First-principles data

We ran N12 on Ca1 F6 Pb2 (Immm, No. 71) (remark: doubtful: it includes the strain energy of another functional's geometry) and found that its E_form is -2.95 eV per atom.